formula; system; theory; remark; result
the reaction CH3C(C)CC(CH2)CH2* → CH3C(C)CC(CH)CH2* + H* on Ru(10-15); -; harmonic transition-state theory on optB88-vdW//rev-vdW-DF2; the same calculation in rev-vdW-DF2 missed its lab check on barriers; "log10 of the forward rate constant in s⁻¹ (200 °C) 7.0; log10 of the forward rate constant in s⁻¹ (300 °C) 8.0; log10 of the forward rate constant in s⁻¹ (400 °C) 8.8; log10 of the backward rate constant in s⁻¹ (300 °C, per site at unit coverages) 6.5"
MoO(C2H4)Cl3* dissociation into MoOCl3* and C2H4* on Mo(110); -; harmonic transition-state theory on optB88-vdW//rev-vdW-DF2; "the same calculation in rev-vdW-DF2 missed its lab check on barriers; only an estimate, as no saddle converged"; "log10 of the forward rate constant in s⁻¹ (200 °C) 2.7; log10 of the forward rate constant in s⁻¹ (300 °C) 4.9; log10 of the forward rate constant in s⁻¹ (400 °C) 6.3; log10 of the backward rate constant in s⁻¹ (300 °C, per site at unit coverages) -1.6"
elementary step Ir(CH2CHCCH2)* + * → Ir* + CH2CHCCH2* on Ir(211); -; harmonic transition-state theory on optB88-vdW//rev-vdW-DF2; "the same calculation in rev-vdW-DF2 missed its lab check on barriers; the saddle is mainly another motion than the bond's breaking"; "log10 of the forward rate constant in s⁻¹ (200 °C) 3.8; log10 of the forward rate constant in s⁻¹ (300 °C) 5.5; log10 of the forward rate constant in s⁻¹ (400 °C) 6.7; log10 of the backward rate constant in s⁻¹ (300 °C, per site at unit coverages) 5.8"
I loss from SiFI* to give SiF* and I* on the Si-terminated (10-11) facet of hexagonal-phase MoSi2; -; harmonic transition-state theory on r²SCAN+rVV10//rev-vdW-DF2; "the same calculation in rev-vdW-DF2 missed its lab check on barriers; the surface itself rearranges"; "log10 of the forward rate constant in s⁻¹ (200 °C) 9.1; log10 of the forward rate constant in s⁻¹ (300 °C) 9.7; log10 of the forward rate constant in s⁻¹ (400 °C) 10.1; log10 of the backward rate constant in s⁻¹ (300 °C, per site at unit coverages) 4.2"
CHCHCHCCO* dissociation into CHCHCH* and CCO* on Cu(111); -; harmonic transition-state theory on optB88-vdW//rev-vdW-DF2; the same calculation in rev-vdW-DF2 missed its lab check on barriers; "log10 of the forward rate constant in s⁻¹ (200 °C) 4.2; log10 of the forward rate constant in s⁻¹ (300 °C) 5.7; log10 of the forward rate constant in s⁻¹ (400 °C) 6.8; log10 of the backward rate constant in s⁻¹ (300 °C, per site at unit coverages) 7.5"
reaction CuI* + H* → Cu* + HI* on Al-terminated θ-CuAl2(001); -; harmonic transition-state theory on rev-vdW-DF2; "this method missed its lab check on barriers; a lower path, on which other bonds change too, may exist; only an estimate, as no saddle converged"; "log10 of the forward rate constant in s⁻¹ (200 °C, per site at unit coverages) -6.1; log10 of the forward rate constant in s⁻¹ (300 °C, per site at unit coverages) -2.8; log10 of the forward rate constant in s⁻¹ (400 °C, per site at unit coverages) -0.4"
*CH3C(O)CHC(CH2)O → *CH3CCHC(CH2)O + *O on NiSi2(111) (Si-terminated); -; harmonic transition-state theory on RPBE//rev-vdW-DF2; -; "log10 of the forward rate constant in s⁻¹ (200 °C) -1.2; log10 of the forward rate constant in s⁻¹ (300 °C) 1.1; log10 of the forward rate constant in s⁻¹ (400 °C) 2.7; log10 of the backward rate constant in s⁻¹ (300 °C, per site at unit coverages) 1.6"
CH3CHOH(a) → CH2CHOH(a) + H(a) on the Co(0001) facet; -; harmonic transition-state theory on r²SCAN+rVV10//rev-vdW-DF2; the same calculation in rev-vdW-DF2 missed its lab check on barriers; "log10 of the forward rate constant in s⁻¹ (200 °C) 10.3; log10 of the forward rate constant in s⁻¹ (300 °C) 10.8; log10 of the forward rate constant in s⁻¹ (400 °C) 11.1; log10 of the backward rate constant in s⁻¹ (300 °C, per site at unit coverages) 6.8"
reaction MoBr2* + H* → MoBr* + HBr* on Si-terminated Mo3Si(110); -; harmonic transition-state theory on RPBE//rev-vdW-DF2; -; "log10 of the forward rate constant in s⁻¹ (200 °C, per site at unit coverages) 3.0; log10 of the forward rate constant in s⁻¹ (300 °C, per site at unit coverages) 4.9; log10 of the forward rate constant in s⁻¹ (400 °C, per site at unit coverages) 6.2; log10 of the backward rate constant in s⁻¹ (300 °C, per site at unit coverages) 11.7"
the reaction SiH2F* → SiHF* + H* on Rh(211); -; harmonic transition-state theory on optB88-vdW//rev-vdW-DF2; "the same calculation in rev-vdW-DF2 missed its lab check on barriers; a bond is so stretched that an adsorbate may be little more than its pieces"; "log10 of the forward rate constant in s⁻¹ (200 °C) 13.0; log10 of the forward rate constant in s⁻¹ (300 °C) 13.1; log10 of the forward rate constant in s⁻¹ (400 °C) 13.1"
the reaction Al(acac)Cl2* → Al(acac)Cl* + Cl* on Al/Rh-terminated RhAl(110); acac: acetylacetonate; harmonic transition-state theory on RPBE//rev-vdW-DF2; the reactant is unbound in this method, so this means little; "log10 of the forward rate constant in s⁻¹ (200 °C) 8.3; log10 of the forward rate constant in s⁻¹ (300 °C) 9.1; log10 of the forward rate constant in s⁻¹ (400 °C) 9.6"
splitting of a C6 chain into CCCCC and a single carbon atom (all adsorbed) on the silicon-terminated (10-12) face of NbSi2; chain-C6: a chain of bare carbon atoms; harmonic transition-state theory on optB88-vdW//rev-vdW-DF2; "the same calculation in rev-vdW-DF2 missed its lab check on barriers; the surface itself rearranges"; "log10 of the forward rate constant in s⁻¹ (200 °C) -8.0; log10 of the forward rate constant in s⁻¹ (300 °C) -4.2; log10 of the forward rate constant in s⁻¹ (400 °C) -1.5; log10 of the backward rate constant in s⁻¹ (300 °C, per site at unit coverages) 1.0"
SiCl3* dissociation to SiCl2* + Cl* on Si-terminated RhSi(011), a MnP-type structure indexed with b < a < c; -; harmonic transition-state theory on optB88-vdW//rev-vdW-DF2; "the same calculation in rev-vdW-DF2 missed its lab check on barriers; no saddle, as the path falls straight to the products"; "log10 of the forward rate constant in s⁻¹ (200 °C) 13.0; log10 of the forward rate constant in s⁻¹ (300 °C) 13.0; log10 of the forward rate constant in s⁻¹ (400 °C) 12.9; log10 of the backward rate constant in s⁻¹ (300 °C, per site at unit coverages) 7.0"
reaction TiCp2* + H* → Ti(Cp)* + CpH* on Al-terminated Al3Ti(110); -; harmonic transition-state theory on rev-vdW-DF2; "this method missed its lab check on barriers; a bond is so stretched that an adsorbate may be little more than its pieces; a lower path, on which other bonds change too, may exist; the barrier may be far too high, as the path may not begin at the reactant's lowest pose; the path may not begin at the reactant's pose; DFT didn't follow the whole path"; "log10 of the forward rate constant in s⁻¹ (200 °C, per site at unit coverages) 3.5; log10 of the forward rate constant in s⁻¹ (300 °C, per site at unit coverages) 5.1; log10 of the forward rate constant in s⁻¹ (400 °C, per site at unit coverages) 6.2"
AlCl* + H* → Al* + HCl* on Al/Co-terminated CoAl(110); -; harmonic transition-state theory on optB88-vdW//rev-vdW-DF2; "the same calculation in rev-vdW-DF2 missed its lab check on barriers; no saddle was found on the path"; "log10 of the forward rate constant in s⁻¹ (200 °C, per site at unit coverages) -13.0; log10 of the forward rate constant in s⁻¹ (300 °C, per site at unit coverages) -8.2; log10 of the forward rate constant in s⁻¹ (400 °C, per site at unit coverages) -4.8"
CHNH(ads) → CNH(ads) + H(ads) on TiN(100) with mixed N/Ti termination; -; harmonic transition-state theory on rev-vdW-DF2; this method missed its lab check on barriers; "log10 of the forward rate constant in s⁻¹ (200 °C) -0.8; log10 of the forward rate constant in s⁻¹ (300 °C) 1.6; log10 of the forward rate constant in s⁻¹ (400 °C) 3.2; log10 of the backward rate constant in s⁻¹ (300 °C, per site at unit coverages) 11.2"